Simulation summary

the reaction CuCl* + H* → Cu* + HCl* on Cu(111); harmonic transition-state theory on r2SCAN+rVV10//rev-vdW-DF2 (remark: the same calculation in rev-vdW-DF2 missed its lab check on barriers; only an estimate, as no saddle converged); log10 of the forward rate constant in s⁻¹ (200 °C, per site at unit coverages) -1.8; log10 of the forward rate constant in s⁻¹ (300 °C, per site at unit coverages) 1.1; log10 of the forward rate constant in s⁻¹ (400 °C, per site at unit coverages) 3.2; log10 of the backward rate constant in s⁻¹ (300 °C, per site at unit coverages) 12.8
the reaction Mo(N(CH3)2)4* → Mo(N(CH3)2)3* + N(CH3)2* on Mo(110) precovered with 9.1 NH per nm², 1.75 nm² cell; harmonic transition-state theory on optB88-vdW//rev-vdW-DF2 (remark: the same calculation in rev-vdW-DF2 missed its lab check on clean surfaces' barriers; the layer rearranges into a higher form than its reference, and a lower one may exist; the barrier may be too high, as the path starts above the reactants' lowest state; may be too fast, as any rise to the separated fragments isn't counted); log10 of the forward rate constant in s⁻¹ (200 °C) 5.4; log10 of the forward rate constant in s⁻¹ (300 °C) 6.6; log10 of the forward rate constant in s⁻¹ (400 °C) 7.5
the reaction RhCp(CO)2* + O* → RhCp(CO)* + CO2* on Rh(111) precovered with 5.1 O per nm², 1.57 nm² cell; harmonic transition-state theory on r2SCAN+rVV10//rev-vdW-DF2 (remark: the same calculation in rev-vdW-DF2 missed its lab check on clean surfaces' barriers; the barrier may be too high, as the path starts above the reactants' lowest state; the slab's lower magnetic state isn't used; may be too fast, as any rise to the separated fragments isn't counted); log10 of the forward rate constant in s⁻¹ (200 °C, per site at unit coverages) -2.2; log10 of the forward rate constant in s⁻¹ (300 °C, per site at unit coverages) 0.5; log10 of the forward rate constant in s⁻¹ (400 °C, per site at unit coverages) 2.4
the reaction CCCC* → CCC* + C* on Si-terminated tetragonal WSi2(112); harmonic transition-state theory on RPBE//rev-vdW-DF2 (remark: the surface itself rearranges; the barrier may be too low, as DFT didn't follow the whole path; the barrier may be far too high, as the path may not begin at the reactant's lowest pose); log10 of the forward rate constant in s⁻¹ (200 °C) -1.5; log10 of the forward rate constant in s⁻¹ (300 °C) 1.2; log10 of the forward rate constant in s⁻¹ (400 °C) 3.2; log10 of the backward rate constant in s⁻¹ (300 °C, per site at unit coverages) 1.6
the reaction NH* + O* → OH* + N* on Si-terminated ZrSi2(021) (axes c < a < b); harmonic transition-state theory on rev-vdW-DF2 (remark: this method missed its lab check on barriers); log10 of the forward rate constant in s⁻¹ (200 °C, per site at unit coverages) 1.3; log10 of the forward rate constant in s⁻¹ (300 °C, per site at unit coverages) 3.3; log10 of the forward rate constant in s⁻¹ (400 °C, per site at unit coverages) 4.8; log10 of the backward rate constant in s⁻¹ (300 °C, per site at unit coverages) 8.9
the reaction MoO2Br2* → MoOBr2* + O* on Si-terminated Mo3Si(110); harmonic transition-state theory on r2SCAN+rVV10//rev-vdW-DF2 (remark: the same calculation in rev-vdW-DF2 missed its lab check on barriers; it probably has a faster way to split); log10 of the forward rate constant in s⁻¹ (200 °C) 4.7; log10 of the forward rate constant in s⁻¹ (300 °C) 6.2; log10 of the forward rate constant in s⁻¹ (400 °C) 7.3; log10 of the backward rate constant in s⁻¹ (300 °C, per site at unit coverages) 7.0; log10 of the reaction probability per collision from the gas (300 °C) 0.0
CCHCCCH(C)O* dissociation into CCHCC* and CCHO* on Ru(10-15); harmonic transition-state theory on r2SCAN+rVV10//rev-vdW-DF2 (remark: the same calculation in rev-vdW-DF2 missed its lab check on barriers); log10 of the forward rate constant in s⁻¹ (200 °C) 8.6; log10 of the forward rate constant in s⁻¹ (300 °C) 9.5; log10 of the forward rate constant in s⁻¹ (400 °C) 10.1; log10 of the backward rate constant in s⁻¹ (300 °C, per site at unit coverages) -2.2
*Al(CH3)2Cl2 + *RuCl(CO)3 → *Ru(CH3)Cl(CO)3 + *Al(CH3)Cl2 on Al-terminated RuAl(100); harmonic transition-state theory on optB88-vdW//rev-vdW-DF2 (remark: the same calculation in rev-vdW-DF2 missed its lab check on barriers); log10 of the forward rate constant in s⁻¹ (200 °C, per site at unit coverages) -5.5; log10 of the forward rate constant in s⁻¹ (300 °C, per site at unit coverages) -2.1; log10 of the forward rate constant in s⁻¹ (400 °C, per site at unit coverages) 0.3; log10 of the backward rate constant in s⁻¹ (300 °C, per site at unit coverages) 1.8